Computed values

compound & case & theory & remark & result \\
\hline
amorphous SiO2 with 4.1 OH per nm² & reaction O-H* + HfI4 → O-HfI3* + HI at a full inhibitor layer of acetic acid (bound by AcOH + OH* → C2H3O2* + H2O; 3.4 per nm²), less one molecule per cell,, 1.45 nm² cell & ωB97M-V//r2SCAN+rVV10 & not checked against measurements; an unconfirmed saddle; one patch of a glass that a learned potential made; the slab has a lower form & ΔE$_{TS}$ (vs. separated reactants) -0.83 eV; surface reaction barrier starting from the adsorbed state 0.76 eV; shift of the transition-state energy by the inhibitor, inhibited less uninhibited surface, each at its best site 0.00 eV \\
baddeleyite-type HfO$_{2}$ & point defect Fe$_{Hf}$, charge-state-specific ground-state geometry & r2SCAN & not checked against measurements & relaxation volume for q = -2, E$_{F}$ at the VBM 3.8 Å^3; ΔV$_{rel}$ (q = -2, E$_{F}$ = E$_{C}$) 2.1 Å^3 \\
amorphous InGaZnO4 of low density (5.24 g/cm³) & In atom (bonded to 5 O at 2.05 to 2.33 Å), defect-free, quenched sample 3 & HSE06 on r2SCAN geometries & such values missed their lab check, which had only other elements; a learned potential made the glass; the sign means little, as η is near 1 & indium-115 quadrupolar coupling C_Q 206 MHz \\
H-passivated Si(001)-(2×1) with −3.0% biaxial in-plane strain & reaction H* + H* → H2(g) (recombinative desorption) with one atom from each of two neighbouring top atoms that aren't dimerised (SiH-H and SiH-H), slab model with a 2.22 nm² lateral cell & transition-state theory on RPBE//r2SCAN+rVV10 & r2SCAN+rVV10 missed its lab check on barriers; a lower path may exist & log10 of the rate coefficient for crossing the barrier, in s⁻¹, at 400 °C -4.6; log10 of the rate coefficient for crossing the barrier, in s⁻¹, at 600 °C -0.4; log10 of the rate coefficient for crossing the barrier, in s⁻¹, at 800 °C 2.2; log10 of the rate coefficient for crossing the barrier, in s⁻¹, at 1000 °C 4.0 \\